| Formula | Space group | Theory | Result |
|---|---|---|---|
| tetragonal Sc3MgPd4 | I4/mmm | r2SCAN | product of resistivity and electron mean free path along the least favourable axis 10.3 ×10⁻¹⁶ Ω m² |
| MoNiPdPt | P4mm | r2SCAN | product of resistivity and electron mean free path along the least favourable axis 11.9 ×10⁻¹⁶ Ω m² |
| LaRhBi3 | Pbcm | r²SCAN+rVV10 | product of resistivity and electron mean free path along the least favourable axis 92.5 ×10⁻¹⁶ Ω m² |
| SrAg2BS4 | I-42m | r2SCAN | product of resistivity and electron mean free path along the least favourable axis 35.9 ×10⁻¹⁶ Ω m² |
| Y4ScAl2 | R-3m | r2SCAN | product of resistivity and electron mean free path along the least favourable axis 21.8 ×10⁻¹⁶ Ω m²; transport spin polarization 13 % |
| orthorhombic Sc2NbRu3 | Cmmm | r2SCAN | product of resistivity and electron mean free path along the least favourable axis 17.4 ×10⁻¹⁶ Ω m² |
| tetragonal Ni2RhPdSi2 | P4mm | r2SCAN | product of resistivity and electron mean free path along the least favourable axis 17.9 ×10⁻¹⁶ Ω m² |
| tetragonal MoNi12Al3 | P4/mmm | r2SCAN | product of resistivity and electron mean free path along the least favourable axis 72.7 ×10⁻¹⁶ Ω m²; transport spin polarization 13 % |
| monoclinic ordered LaGa1.5Al1.5 | Pm | r2SCAN | product of resistivity and electron mean free path along the least favourable axis 38.8 ×10⁻¹⁶ Ω m² |
| orthorhombic MnAu2 | Cmcm | r2SCAN | product of resistivity and electron mean free path along the least favourable axis 20.3 ×10⁻¹⁶ Ω m² |
| Sc4Ru2In5 | P2/m | r2SCAN | product of resistivity and electron mean free path along the least favourable axis 20.3 ×10⁻¹⁶ Ω m² |
| tetragonal LaPdSn5 | P4/mmm | r2SCAN | product of resistivity and electron mean free path along the least favourable axis 15.3 ×10⁻¹⁶ Ω m² |
| monoclinic Ni6PdPt3 | P2_1/m | r2SCAN | product of resistivity and electron mean free path along the least favourable axis 14.1 ×10⁻¹⁶ Ω m²; transport spin polarization 76 % |
| orthorhombic LaRu2AsN | Cmcm | r2SCAN | product of resistivity and electron mean free path along the least favourable axis 25.5 ×10⁻¹⁶ Ω m² |
| orthorhombic Ba2Pd3Si5 | Ibam | r2SCAN | product of resistivity and electron mean free path along the least favourable axis 28.4 ×10⁻¹⁶ Ω m² |
| hexagonal Sr4Au9Ga13 | P-6m2 | r2SCAN | product of resistivity and electron mean free path along the least favourable axis 33.0 ×10⁻¹⁶ Ω m² |